Computed values

Crystal & Space group & Case & Theory & Remark & Result & observed \\
\hline
cubic Ti3Cu3O (titanium copper oxide) & Fd-3m, No. 227 & In-for-Cu substitution (12-fold site), 1 in 12 & HSE03 & doubtful: the average over energy may be far from the value at the Fermi level itself, and can even change the other way & electronic density of states near the Fermi level (within about 0.4 eV) 0.654 states/eV per atom & - \\
rhombohedral LaAg8Te6 (lanthanum silver telluride) & R-3, No. 148 & In-for-Ag substitution (7-fold site), 1 in 16 & DFT-PBEsol & - & electronic density of states near the Fermi level (within about 0.4 eV) 0.193 states/eV per atom & - \\
triclinic intermetallic Sr3AuSn3 & P-1, No. 2 & neutral vacancy on the Sr sublattice (7-fold site), 28-atom cell & EV93 & - & electronic density of states near the Fermi level (within about 0.4 eV) 0.402 states/eV per atom & - \\
monoclinic copper germanium telluride & Cm, No. 8 & Sn-for-Te substitution (next to 2 Cu and 2 Ge), 1 in 15 & DFT-PBEsol & - & electronic density of states near the Fermi level (within about 0.4 eV) 0.269 states/eV per atom & - \\
Cu5AsSe6 & C2/m & - & DFT-HSE06 & - & electronic density of states near the Fermi level (within about 0.4 eV) 0.397 states/eV per atom & - \\
orthorhombic AuSb (gold antimonide) & Pnma, No. 62 & In-for-Sb substitution, 1 in 16 & DFT-PBEsol & - & electronic density of states near the Fermi level (within about 0.4 eV) 0.379 states/eV per atom & - \\
monoclinic intermetallic MnFe3PdNi & Pm, No. 6 & Co-for-Pd substitution, 1 in 6 & HSE12s & - & electronic density of states near the Fermi level (within about 0.4 eV) 0.274 states/eV per atom; spin polarization near the Fermi level -25.18 % & - \\
SnPt3SSe7 & P3m1 & neutral Pt vacancy (site 1 of 3), 36-atom cell & optB88-vdW & - & electronic density of states near the Fermi level (within about 0.4 eV) 0.229 states/eV per atom & - \\
TaMnTe2 (tantalum manganese telluride) & - & neutral Te antisite on the Mn site in a sheet, 32-atom cell & DFT-HSE06 & - & electronic density of states near the Fermi level (within about 0.4 eV) 0.307 states/eV per atom; spin polarization near the Fermi level -5.03 %; largest single-site spin moment (m_max) 3.293 μ_B & - \\
tetragonal intermetallic CrPt & P4/mmm, No. 123 & - & DFT-r2SCAN & not the ground state & electronic density of states near the Fermi level (within about 0.4 eV) 1.080 states/eV per atom; spin polarization near the Fermi level 24.55 %; largest single-site spin moment (m_max) 1.738 μ_B & CrPt (CuAu (L1_0) type, P4/mmm): ordered moment = 2.24 μB (for Cr, 298 K, neutron diffraction) \\
tetragonal intermetallic CaScSn6 & P4/mmm, No. 123 & Sr-for-Ca substitution, 1 in 4 & DFT-PBEsol & - & electronic density of states near the Fermi level (within about 0.4 eV) 0.465 states/eV per atom & - \\
tetragonal intermetallic Hf2In4Ga & P4/mbm, No. 127 & - & DFT-PBEsol & - & electronic density of states near the Fermi level (within about 0.4 eV) 0.472 states/eV per atom & - \\
rhombohedral Li4Pt3Si (lithium platinum silicide) & R32, No. 155 & Al-for-Si substitution, 1 in 4 & DFT-PBEsol & - & electronic density of states near the Fermi level (within about 0.4 eV) 0.259 states/eV per atom & - \\
NbMo3Se7Te & P1 & Sc substituting for Mo (next to 5 Se and 1 Te), 1 in 6 & r2SCAN+D3(BJ)-ATM & - & electronic density of states near the Fermi level (within about 0.4 eV) 0.556 states/eV per atom & - \\
orthorhombic Sc5BiSe4 (scandium bismuth selenide) & Immm, No. 71 & neutral vacancy on the Sc sublattice (site 2 of 3), 30-atom cell & DFT-HSE06 & - & electronic density of states near the Fermi level (within about 0.4 eV) 0.400 states/eV per atom & - \\
Hf6C5 & R-3m & neutral C vacancy (3-fold site), 33-atom cell & DFT-r2SCAN & - & electronic density of states near the Fermi level (within about 0.4 eV) 0.429 states/eV per atom & - \\